Formula, Symmetry, Case, Functional, Remark, Substitutional energy [eV]
PbGeSTe, R3m, "Bi substituting for Pb, 1 in 7", SCAN, doubtful: it includes the strain energy of another functional's geometry, 1.52
MoNbSe4, "P-6m2, #187", "As-for-Se substitution (next to 3 Nb), site fraction 1/16", PBE+D3(BJ), -, 1.62